According to DFT (PBEsol), ScPtCu4 (F-43m) has a logarithmic mean energy of the phonons that couple of 16.9 meV, a London penetration depth without defects of 51 nm, a coherence length without defects of 2836 nm and a product of λ and the phonons' mean square energy of 152 meV².
At the DFT (PBE) level, KLiSn4Te5 (I-4) shows a formation energy of -0.5 eV per atom.
At the hybrid DFT (HSE06) level, Ba3TaCuAs4 (P21/m) shows a formation energy of -1.0 eV per atom.
At the DFT (r2SCAN) level, YIrGa (Pnma) shows a formation energy of -0.9 eV per atom.
According to DFT (r2SCAN), TiCuP (P4/nmm) has a density of 6.02 g/cm³, a cohesive energy of 4.79 eV/atom and a states at Fermi level of 0.343 per eV per atom.
According to DFT (r2SCAN), Mg9Se8I2 (R-3m) has an electronic permittivity by r2SCAN of 5.39.
At the r2SCAN+rVV10 level, LuAlO3 perovskite shows a static dielectric constant of 15. Experimentally, LuAlO3 (orthorhombic, Pnma) has a static permittivity of 12 (film, accumulation capacitance).
At the DFT (r2SCAN) level, BaMg3TiN4 (I41/a) shows a calculated Kane energy of the transition across the least direct gap of 0.06 eV.